First-principles data

solid C3H9Cl3N2Si (SMILES CN(C)N(C)[Si](Cl)(Cl)Cl), molecular solid, space group: P21/c, formula units per primitive cell: 4 by r2SCAN-D4//rev-vdW-DF2 (remark: the same calculation in rev-vdW-DF2 missed its lab check on differences between like compounds) => static energy of sublimation ΔE_sub, phonons and molecular vibrations excluded 73.0 kJ/mol, latent heat of sublimation at 298 K 68.0 kJ/mol, D4 term of the sublimation energy excluding zero-point and thermal effects 43.0 kJ/mol
solid Ti(C6H8N)(NMe2)2Cl (C6H8N has SMILES Cc1ccc(C)[n-]1), molecular solid, space group: P21/c, formula units per primitive cell: 4 by r2SCAN-D4//rev-vdW-DF2 (remark: the same calculation in rev-vdW-DF2 missed its lab check on differences between like compounds) => static energy of sublimation ΔE_sub, phonons and molecular vibrations excluded 100.7 kJ/mol, approximate solid-to-gas enthalpy change at 298 K (static energy change − 2RT) 95.8 kJ/mol, D4 term of the sublimation energy excluding zero-point and thermal effects 57.4 kJ/mol